First-principles data

| Formula | Case | Theory | Remark | Result |
|---|---|---|---|---|
| Si(OEt)4 adsorbed on Si(111), with one H on each top Si atom | molecular adsorption, coverage 0.87 nm⁻² | rev-vdW-DF2//r2SCAN+rVV10 | not checked against measurements | adsorption energy (negative if bound) -0.58 eV |
| Mo(CO)6 on amorphous SiO2 carrying OSiMe3 and OH at 2.1 and 2.1 per nm², respectively | molecular adsorption, coverage 0.69 nm⁻² | HSE06-D3//r2SCAN+rVV10 | not checked against measurements; one small patch, and a learned potential made the glass; the surface is metastable, as it has a lower form | adsorption energy (negative if bound) -0.76 eV |
| BF3 adsorbed on the Ru(0001) surface | - | optB88-vdW//rev-vdW-DF2 | the same calculation in rev-vdW-DF2 missed its lab check | adsorption energy (negative if bound) -0.27 eV; formation energy (against HF(g), BH3(g) and H2(g)) -4.50 eV |
| SiBr4 adsorbed at the fluorinated (-111) face of monoclinic HfO2, 18.3 F per square nanometre | molecular adsorption, coverage 0.76 nm⁻² | rev-vdW-DF2//r2SCAN+rVV10 | not checked against measurements; the surface is metastable, as it has a lower form | adsorption energy (negative if bound) -0.39 eV |
| AlMe3 adsorbed on bare α-Al2O3(0001) | molecular adsorption, coverage 0.73 nm⁻² | rev-vdW-DF2//r2SCAN+rVV10 | not checked against measurements; counts from the monomer, though the vapour can be largely dimers; at best metastable, as a reacted form is lower in r2SCAN+rVV10 | adsorption energy (negative if bound) -3.52 eV |